Computed values

a-InGaZnO4 cooled at a rate of 3 × 10¹² K/s, Zn atom (bonded to 4 O; 3.95 Å from the defect) at an O vacancy (charge 0; the missing O was bonded to 1 In, 1 Ga and 1 Zn; nearest metals Ga at 1.5 Å, Zn at 1.8 Å, In at 1.8 Å, In at 3.4 Å and Zn at 3.4 Å) by r2SCAN (remark: such values missed their lab check; a learned potential made the glass) → quadrupole coupling C_Q of ⁶⁷Zn -20.9 MHz, field-gradient asymmetry η 0.66